Calculated properties

Formula	Symmetry	Method	Result
Pt$_3$Ni$_5$	P4/mmm, tetragonal	r2SCAN meta-GGA	unscreened intraband plasma energy 6.67 eV; smallest principal value of unscreened ħω_p 5.88 eV; plasmonic FOM (−Re ε/Im ε) at 633 nm 0.80; total solar absorptance of an opaque surface 26 %; visible light transmission (VLT) through a 10 nm film 21 %; width of the photon-energy range with hyperbolic dispersion 0.00 eV
CsSrHgF6	Imma	r2SCAN meta-GGA	theoretical minimum direct energy gap 0.97 eV; theoretical E$_{gap}$ with SO coupling 0.93 eV
Al$_2$GaCuLa	Imm2, orthorhombic	r2SCAN meta-GGA	real part of the dielectric constant at a wavelength of 633 nm -1.5; imaginary part of the dielectric function at 633 nm 28
BaTeSe$_2$	C222, orthorhombic	HSE06 hybrid DFT	theoretical E$_{gap}$ with SO coupling 0.00 eV
AlPtMg	Pnma, orthorhombic	r2SCAN meta-GGA	CIELAB lightness 87; a* 1; b* value 9; CIELAB chroma C* 9
UNaCl$_4$	C2/m, monoclinic	r2SCAN+rVV10	E above hull 110 meV atom⁻¹; E$_{coh}$ 4.24 eV/atom; crystal density 3.96 g cm⁻³; heat of formation with spin-orbit effects included -2.147 eV/atom
MgPd2Sb	P4/mmm	r2SCAN meta-GGA	density of electronic states at ε$_F$ 0.33 per eV per atom
Ag$_3$GdTe$_3$	R$\bar{3}$, rhombohedral	r2SCAN+rVV10	ΔE$_f$ -0.64 eV/atom